Calculations on cobalt on a lattice site in fcc Ir (Fm-3m) (x_Co = 3.7%) with optB88-vdW (remark: doubtful: the k-mesh, or the interpolation on it, may be too coarse) yield a density of electronic states g(E) within roughly 0.4 eV on either side of the Fermi level of 0.960 states/eV per atom.